C11H8F7N2O3PS [Pc] was studied in r2SCAN+rVV10, where its mean Bader charge on carbon atoms equals 0.35 e, its mean Bader charge on hydrogen atoms equals 0.15 e, its mean Bader charge on phosphorus atoms equals 3.76 e, its mean Bader charge on oxygen atoms equals -1.40 e, its mean Bader charge on nitrogen atoms equals -1.42 e and its mean Bader charge on sulfur atoms equals 3.51 e.
Within r²SCAN, Cu4Au5Ga [P4/mmm] is found to have a mean Bader charge on copper atoms of 0.37 e, a mean Bader charge on gold atoms of -0.43 e and a mean Bader charge on gallium atoms of 0.66 e.
Ba2PuO5(OH) [P1] was studied in r2SCAN+U, where its mean Bader charge on barium atoms equals 1.64 e, its mean Bader charge on plutonium atoms equals 2.68 e, its mean Bader charge on oxygen atoms equals -1.09 e and its mean Bader charge on hydrogen atoms equals 0.59 e.
V2Ni6Rh [C2/m] was studied in r²SCAN, where its mean Bader charge on vanadium atoms equals 1.17 e, its mean Bader charge on nickel atoms equals -0.28 e and its mean Bader charge on rhodium atoms equals -0.69 e.